First-principles data

gaseous Sc(NH2)(OEt)2, name: amidodiethoxoscandium by ωB97M-V//ωB97X-D3(BJ) -> Sc 4s component of the MO hosting the attached electron after geometry relaxation of the anion 38 %, Sc 3d component of the MO hosting the attached electron after geometry relaxation of the anion 28 %, proportion of the added electron's orbital lying outside the occupied shells of the free atoms at the optimized anion geometry 31 %, root-mean-square radius of the excess electron's orbital at the optimized anion geometry 2.8 Å